DFT results

r2SCAN+rVV10 predicts that BN in #194 (layered hexagonal structure, in tension along [0001], other stresses relaxed) has a bond distance r_B–N (bond with the largest elongation, ε_tensile = 12.5%) of 1.443 Å, a bond distance r_B–N (bond with the largest elongation, ε_tensile = 15%) of 1.443 Å, a bond distance r_B–N (bond with the largest elongation, ε_tensile = 17.5%) of 1.443 Å and a bond distance r_B–N (bond with the largest elongation, ε_tensile = 20%) of 1.443 Å.